Computed values

r2SCAN+rVV10 with HSE06 band edges predicts that the tellurium self-interstitial (Te<sub>i</sub>) in Cu<sub>2</sub>SiTe<sub>3</sub> (Cc) (at the chemical potential limit most favorable to the defect) (remark: further charges may be stable) has a defect formation energy ΔH<sub>D</sub>,q (q = 0, E<sub>F</sub> = E<sub>V</sub>) of 2.60 eV and a defect formation energy ΔH<sub>D</sub>,q (q = -2, E<sub>F</sub> = E<sub>V</sub>) of 4.12 eV.
r2SCAN predicts that a small hole polaron in Sc<sub>2</sub>Se<sub>2</sub>S (C2/m) (remark: no self-trapped carrier was found) has a stabilisation energy of the self-trapped state of 0.00 eV.
HSE06 predicts that the (111) surface of NaCuF3 (P21/c) (ending in 2 F over F, from the bulk band edges) has an IP of 8.07 eV.
r2SCAN predicts that the (103) surface of Na<sub>3</sub>Ca<sub>2</sub>BiO<sub>6</sub> (Fddd) (terminated by O over Na<sub>3</sub>Ca<sub>2</sub>BiO<sub>4</sub>, from the bulk band edges) has a CBM depth below vacuum of 2.93 eV.